Calculated properties

ordered Ga0.2Sc0.6Al0.2N in P1
functional: LDA
remark: doubtful: it includes the strain energy of another functional's geometry
E_mix (ref. GaAl4N5 and GaSc4N5, both I-4): 33.80 meV/atom